Simulation summary

* Ta3Mn in Cmmm, on the lattice of W3Mn: HSE06 hybrid DFT average DOS within approximately ±0.2 eV of the Fermi level 0.625 states/eV per atom, mean Fermi speed 6.042 10⁵ m/s